Computed values

Q: What does HSE06-D3(BJ)//r²SCAN+rVV10 give for the reaction O-H* + Si(nPr)Cl3 → O-Si(nPr)Cl2* + HCl (first ligand exchange) on hydroxylated m-HfO₂(-111) (2.3 terminal OH nm⁻², 2.3 bridging OH nm⁻²) (1.31 nm² cell) (remark: not checked against measurements)?
A: The reaction energy from separated reactants to separated products is -1.21 eV, the reaction energy from separated reactants to separated products, best site found is -1.37 eV, the reaction energy excluding product desorption (separated reactants to adsorbed products) is -1.86 eV and the desorption energy of the gaseous product is 0.66 eV.

Q: What does a collision-limit estimate on CCSD(T)//PBE0-D3(BJ) give for the gas-phase reaction TiF3(OH) → TiF3 + OH (remark: not checked against measurements)?
A: The upper-bound log10 k(p→∞) at 200 °C, with k in s⁻¹ is -31.9, the upper-bound log10 k(p→∞) at 300 °C, with k in s⁻¹ is -23.4 and the upper-bound log10 k(p→∞) at 400 °C, with k in s⁻¹ is -17.4.

Task: estimate the r2SCAN meta-GGA result for the point defect Auᵢ in N₂OSi₂ (space group No. 36) (remark: this charge state isn't settled).
Answer: nearest-neighbour Au–Si distance, charge state -3 2.56 Å

Q: What does ωB97M-V//r²SCAN+rVV10 give for bare m-ZrO₂(-111) with adsorbed GeH₄ (coverage 0.75 per nm², intact) (remark: not checked against measurements)?
A: The adsorption energy (negative if bound) is -0.49 eV.